We ran DFT (PBEsol) on Ag3In4 (C2/m) and found that its ΔEf is 0.00 eV/atom.
When Ti3SiO (Pm-3m) is calculated with hybrid DFT (HSE06) (remark: doubtful: it includes the strain energy of another functional's geometry), the ΔEf is -1.23 eV/atom.
We ran r²SCAN+D3(BJ)-ATM on Sc5SeS4 (R-3m) and found that its ΔEf is -2.16 eV/atom.
When HfPt2 (I4/mmm) is calculated with DFT (r2SCAN), the ΔEf is -1.13 eV/atom.
We ran vdW-DF-cx on C4H9Cl2F3O3PTeSb (P21/c) (remark: doubtful: it includes the strain energy of another functional's geometry) and found that its ΔEf is -0.64 eV/atom.
When CuNb2Sb3 (P-4m2) is calculated with SOGGA, the ΔEf is -0.27 eV/atom.
We ran DFT (r2SCAN) on Ba2BiNbO6 (C2/m) and found that its ΔEf is -2.75 eV/atom.
When In2STe2 (R-3m) is calculated with r²SCAN+rVV10, the ΔEf is -0.43 eV/atom.
We ran DFT (r2SCAN) on SrPtSb (P63/mmc) and found that its ΔEf is -1.07 eV/atom.
We ran MS-PBEl on Zn2SnPbAs4 (Ama2) (remark: doubtful: it includes the strain energy of another functional's geometry) and found that its ΔEf is -0.08 eV/atom.
We ran BLYP on CuFe3PtNi (Pm) (remark: doubtful: it includes the strain energy of another functional's geometry) and found that its ΔEf is 0.03 eV/atom.
We ran r²SCAN+D4 on Ag2Cu5 (I4/mmm) (input symmetry Immm) and found that its ΔEf is 0.06 eV/atom.
We ran DFT (PBEsol) on Ta2Pd4Au3 (C2/m) and found that its ΔEf is -0.37 eV/atom.
We ran DFT (PBEsol) on ZrAuIn (P-42m) and found that its ΔEf is -0.28 eV/atom.
We ran r²SCAN+rVV10 on Ca2VO4 (Pbam) (spin-polarized, FM) (remark: doubtful: it includes the strain energy of another functional's geometry) and found that its ΔEf is -3.12 eV/atom.
We ran r²SCAN+D3(BJ) on Cu2Bi2ZrO4Se2 (I4/mmm) and found that its ΔEf is -1.55 eV/atom.
When Sn2NbVO8F2 (Cm) is calculated with hybrid DFT (HSE06), the ΔEf is -2.28 eV/atom.
When Zr3Rh2Pt (P4/mmm) is calculated with DFT (PBEsol), the ΔEf is -0.80 eV/atom.
When MgRh5P (P4/mmm) is calculated with MS-B86bl, the ΔEf is -0.36 eV/atom.
When GePb2C2Sn (I-4m2) is calculated with DFT (PBEsol), the ΔEf is 0.99 eV/atom.
When UAu2Sn (R-3m) is calculated with DFT (PBEsol), the ΔEf is -0.18 eV/atom.
When Pb2ZrTiO6 (PZT 50/50) (P4/mmm) is calculated with DFT (PBEsol), the ΔEf is -2.45 eV/atom.
When Cs2RhCl5 (P4/mmm) is calculated with WC (remark: doubtful: it includes the strain energy of another functional's geometry), the ΔEf is -1.56 eV/atom.
We ran DFT (r2SCAN) on BaPbBr (R-3m) (remark: doubtful: it includes the strain energy of another functional's geometry) and found that its ΔEf is -1.60 eV/atom.